DFT results

Q: What does r²SCAN give for CaPd<sub>2</sub>F<sub>6</sub> (C2/c, monoclinic)?
A: The average net Bader charge per Ca atom is 1.72 e, the average net Bader charge per Pd atom is 1.15 e and the average net Bader charge per F atom is -0.67 e.

Task: estimate the r²SCAN+U result for BiCrO4 (Fddd).
Answer: average net Bader charge per Bi atom 2.15 e, average net Bader charge per Cr atom 2.09 e and average net Bader charge per O atom -1.06 e

Task: estimate the r²SCAN+rVV10 result for Cs<sub>2</sub>NaCl<sub>3</sub> (Cmcm, orthorhombic).
Answer: average net Bader charge per Cs atom 0.86 e, average net Bader charge per Na atom 0.87 e and average net Bader charge per Cl atom -0.86 e

Q: What does r²SCAN+rVV10 give for SrIr<sub>4</sub>Bi<sub>12</sub> (Im-3, cubic)?
A: The average net Bader charge per Sr atom is 1.38 e, the average net Bader charge per Ir atom is -0.85 e and the average net Bader charge per Bi atom is 0.17 e.

Q: What does r²SCAN give for In<sub>2</sub>CrZr<sub>2</sub>S<sub>6</sub> (C2/m, monoclinic)?
A: The average net Bader charge per In atom is 0.75 e, the average net Bader charge per Cr atom is 1.28 e, the average net Bader charge per Zr atom is 2.15 e and the average net Bader charge per S atom is -1.18 e.

Task: estimate the r²SCAN result for V<sub>11</sub>FeB<sub>8</sub> (P2/m, monoclinic).
Answer: average net Bader charge per V atom 0.94 e, average net Bader charge per Fe atom -0.10 e and average net Bader charge per B atom -1.28 e

Task: estimate the r²SCAN result for ScHfNi2 (Fm-3m).
Answer: average net Bader charge per Sc atom 1.52 e, average net Bader charge per Hf atom 1.38 e and average net Bader charge per Ni atom -1.45 e

Task: estimate the r²SCAN result for LaCu<sub>2</sub>ZnAl (I-4m2, tetragonal).
Answer: average net Bader charge per La atom 1.51 e, average net Bader charge per Cu atom -1.12 e, average net Bader charge per Zn atom -0.20 e and average net Bader charge per Al atom 0.93 e

Task: estimate the r²SCAN+rVV10 result for CaLa<sub>2</sub>Te<sub>4</sub> (Cmcm, orthorhombic).
Answer: average net Bader charge per Ca atom 1.52 e, average net Bader charge per La atom 1.74 e and average net Bader charge per Te atom -1.25 e

Q: What does r²SCAN give for KEuW<sub>2</sub>O<sub>8</sub> (C2/c, monoclinic)?
A: The average net Bader charge per K atom is 0.89 e, the average net Bader charge per Eu atom is 2.21 e, the average net Bader charge per W atom is 3.08 e and the average net Bader charge per O atom is -1.16 e.

Task: estimate the r²SCAN result for CaMg<sub>2</sub>Au<sub>4</sub>Zn (R-3m, rhombohedral).
Answer: average net Bader charge per Ca atom 1.44 e, average net Bader charge per Mg atom 1.60 e, average net Bader charge per Au atom -1.29 e and average net Bader charge per Zn atom 0.52 e

Task: estimate the r²SCAN+U result for BaMnB<sub>2</sub>O<sub>5</sub> (P2<sub>1</sub>/c, monoclinic).
Answer: average net Bader charge per Ba atom 1.66 e, average net Bader charge per Mn atom 1.53 e, average net Bader charge per B atom 2.40 e and average net Bader charge per O atom -1.60 e

Q: What does r²SCAN+rVV10 give for C<sub>14</sub>H<sub>18</sub>BrNO<sub>3</sub> (P-1, triclinic)?
A: The average net Bader charge per C atom is 0.26 e, the average net Bader charge per H atom is 0.07 e, the average net Bader charge per O atom is -1.20 e, the average net Bader charge per N atom is -1.27 e and the average net Bader charge per Br atom is -0.12 e.

Task: estimate the r²SCAN+rVV10 result for Sn6As2Te3Se (C2/m).
Answer: average net Bader charge per Sn atom 0.73 e, average net Bader charge per As atom -0.80 e, average net Bader charge per Te atom -0.63 e and average net Bader charge per Se atom -0.87 e

Q: What does r²SCAN give for CeCs2Ge3O9 (P63/m)?
A: The average net Bader charge per Cs atom is 0.89 e, the average net Bader charge per Ce atom is 2.50 e, the average net Bader charge per Ge atom is 2.47 e and the average net Bader charge per O atom is -1.30 e.

Q: What does r²SCAN give for Y<sub>3</sub>CuGa<sub>3</sub>Ge<sub>2</sub> (P-62m, hexagonal)?
A: The average net Bader charge per Y atom is 1.59 e, the average net Bader charge per Cu atom is -0.67 e, the average net Bader charge per Ga atom is -0.36 e and the average net Bader charge per Ge atom is -1.51 e.

Task: estimate the r²SCAN+rVV10 result for Cs<sub>4</sub>Au<sub>2</sub>HBr (P2/m, monoclinic).
Answer: average net Bader charge per Cs atom 0.79 e, average net Bader charge per Au atom -0.78 e, average net Bader charge per H atom -0.77 e and average net Bader charge per Br atom -0.82 e

Task: estimate the r²SCAN+rVV10 result for Fr<sub>4</sub>TeSe (P4/mmm, tetragonal).
Answer: average net Bader charge per Fr atom 0.73 e, average net Bader charge per Te atom -1.44 e and average net Bader charge per Se atom -1.48 e

Q: What does r²SCAN give for Sc<sub>6</sub>Ge<sub>2</sub>Te<sub>3</sub>Se (C2/m, monoclinic)?
A: The average net Bader charge per Sc atom is 1.59 e, the average net Bader charge per Ge atom is -2.00 e, the average net Bader charge per Te atom is -1.34 e and the average net Bader charge per Se atom is -1.52 e.

Q: What does r²SCAN give for Fe<sub>2</sub>BeP (Fm-3m, cubic)?
A: The average net Bader charge per Fe atom is -0.43 e, the average net Bader charge per Be atom is 1.60 e and the average net Bader charge per P atom is -0.73 e.

Q: What does r²SCAN give for Ti<sub>3</sub>NbC<sub>2</sub> (R-3m, rhombohedral)?
A: The average net Bader charge per Ti atom is 1.21 e, the average net Bader charge per Nb atom is 0.61 e and the average net Bader charge per C atom is -2.13 e.

Q: What does r²SCAN+rVV10 give for Rb2SiTe2Se (C2/m)?
A: The average net Bader charge per Rb atom is 0.80 e, the average net Bader charge per Si atom is 1.47 e, the average net Bader charge per Te atom is -0.93 e and the average net Bader charge per Se atom is -1.21 e.

Q: What does r²SCAN give for Sc<sub>4</sub>TiRh<sub>5</sub> (P4/mmm, tetragonal)?
A: The average net Bader charge per Sc atom is 1.57 e, the average net Bader charge per Ti atom is 1.49 e and the average net Bader charge per Rh atom is -1.55 e.

Task: estimate the r²SCAN result for Mg<sub>2</sub>Pd<sub>3</sub>Au<sub>4</sub> (C2/m, monoclinic).
Answer: average net Bader charge per Mg atom 1.62 e, average net Bader charge per Pd atom -0.40 e and average net Bader charge per Au atom -0.51 e